Simulation summary

r2SCAN+SOC run on Sn2SeTe [R-3m] (remark: doubtful: it includes the strain energy of another functional's geometry) finished: formation enthalpy = -0.32 eV/atom
DFT (r2SCAN) run on KRb3Ag4Se4 [I4mm] finished: formation enthalpy = -0.78 eV/atom
DFT (r2SCAN) run on Ca2BiSbO6 [C2/m] finished: formation enthalpy = -2.21 eV/atom
optB88-vdW run on Br6HfIn2 [C2/m, No. 12] (remark: doubtful: it includes the strain energy of another functional's geometry) finished: formation enthalpy = -1.44 eV/atom